Computed values

When NbZrBaRbO$_{6}$ in P4/nmm is calculated with DD-RSH-CAM with spin-orbit coupling, the calculated excess of the least direct gap over the band gap by DD-RSH-CAM is 0.00 eV.
We ran DD-RSH-CAM with spin-orbit coupling on La$_{2}$Si$_{2}$O$_{7}$ (lanthanum disilicate) in C2/m and found that its calculated excess of the least direct gap over the band gap by DD-RSH-CAM is 0.10 eV.
When CaBaSi in Pnma is calculated with DD-RSH-CAM with spin-orbit coupling, the calculated excess of the least direct gap over the band gap by DD-RSH-CAM is 0.00 eV.
When CdCa$_{2}$As$_{2}$ in Cmc2$_{1}$ is calculated with DD-RSH-CAM with spin-orbit coupling, the calculated excess of the least direct gap over the band gap by DD-RSH-CAM is 0.00 eV.
We ran DD-RSH-CAM with spin-orbit coupling on W$_{3}$TiZn$_{4}$O$_{12}$ in Cm and found that its calculated excess of the least direct gap over the band gap by DD-RSH-CAM is 0.07 eV.
We ran DD-RSH-CAM on Ca$_{2}$Li$_{3}$PN$_{4}$ in P2$_{1}$/m and found that its calculated excess of the least direct gap over the band gap by DD-RSH-CAM is 0.15 eV.
We ran DD-RSH-CAM with spin-orbit coupling on WSc$_{2}$O$_{6}$ in P321 and found that its calculated excess of the least direct gap over the band gap by DD-RSH-CAM is 0.12 eV.
We ran DD-RSH-CAM with spin-orbit coupling on ordered Mg$_{0.2}$Cd$_{0.8}$O in I4/m and found that its calculated excess of the least direct gap over the band gap by DD-RSH-CAM is 1.23 eV.
We ran DD-RSH-CAM with spin-orbit coupling on SrCa2Sn3Te6 in P-3m1 and found that its calculated excess of the least direct gap over the band gap by DD-RSH-CAM is 0.00 eV.
We ran DD-RSH-CAM with spin-orbit coupling on HgLi$_{2}$SiO$_{4}$ in Pc and found that its calculated excess of the least direct gap over the band gap by DD-RSH-CAM is 0.09 eV.
When TaKSe$_{3}$ in Pnma is calculated with DD-RSH-CAM with spin-orbit coupling, the calculated excess of the least direct gap over the band gap by DD-RSH-CAM is 0.19 eV.
When As$_{2}$S$_{9}$ in R32 is calculated with DD-RSH-CAM with spin-orbit coupling, the calculated excess of the least direct gap over the band gap by DD-RSH-CAM is 0.07 eV.
When PdRb$_{2}$GeO$_{4}$ in P4$_{2}$/n is calculated with DD-RSH-CAM with spin-orbit coupling, the calculated excess of the least direct gap over the band gap by DD-RSH-CAM is 0.00 eV.
We ran DD-RSH-CAM with spin-orbit coupling on In$_{3}$YSe$_{6}$ in R3 and found that its calculated excess of the least direct gap over the band gap by DD-RSH-CAM is 0.10 eV.
We ran DD-RSH-CAM with spin-orbit coupling on AlCsTe$_{2}$ in I$\bar{4}$2d and found that its calculated excess of the least direct gap over the band gap by DD-RSH-CAM is 0.01 eV.
We ran DD-RSH-CAM with spin-orbit coupling on In$_{2}$ZnSiN$_{4}$ in Pmn2$_{1}$ and found that its calculated excess of the least direct gap over the band gap by DD-RSH-CAM is 0.15 eV.